Simulation summary

crystal  symmetry  functional  transverse speed of sound in a polycrystal [km/s]  elastic Debye temperature [K]
ordered Cd0.5Hg0.5BeTe2  #121  vdW-DF2  1.800  189.6
ordered BaLaSi0.5Ge1.5  #8  MACE-MPA-0 (machine-learned potential)  2.042  217.0
ordered Zn0.5Cd0.25Hg0.25Te0.75Se0.25  #8  Stillinger-Weber (force field)  1.809  195.5
La3Ag3Ga6Al2In  #22  MACE-MPA-0 (machine-learned potential)  2.384  284.7
FePd4Co3Pt  #8  MACE-MPA-0 (machine-learned potential)  2.633  365.0
Ca3Bi3As2PSe3  #8  GGA-PBEsol  2.359  263.3
TiNb2Co8Al  #42  SevenNet-0 (machine-learned potential)  2.553  371.1
Ti3Fe5RuSi2Ge  #8  PET-OMat-S+D3(BJ) (machine-learned potential)  4.357  634.9
BaSn2Te3  #15  GGA-PBEsol  1.466  149.2
YSc2Hf3C3N3  #8  PET-OMAD-S (machine-learned potential)  4.152  590.6
La3Au3AlGa5  #8  PET-OMat-S (machine-learned potential)  1.952  230.1
KYSiSe3S  P21  MACE-MPA-0 (machine-learned potential)  1.810  196.8
Rb2Se5  C2/m  GGA-PBEsol  1.526  162.8
ZnHg3S2Se2  C2  Stillinger-Weber (force field)  1.804  205.5
CdZn2HgSe3Te  Cm  Stillinger-Weber (force field)  2.057  229.1
W5Ta3Mo  #44  MACE-MPA-0 (machine-learned potential)  2.646  346.0